Calculated properties

We ran DD-r2SCAN on La incorporated on the Hf sublattice in monoclinic hafnium oxide [P21/c, no. 14] (net spin 2 μB at charge +1 and 1 μB at charge 0) (remark: the same atoms are lower as another defect) and found that its mass-weighted displacement ΔQ between the charge states (+1/0) is 2.90 amu^½ Å and its largest displacement of an atom between the charge states (+1/0) is 0.33 Å.